Calculated properties

[GGA-PBEsol] TaTiMn4B2 in Amm2, #38, 1 + 1 superlattice: mean nearest-neighbour (NN) distance of titanium for a coordination number of 15 = 2.654 Å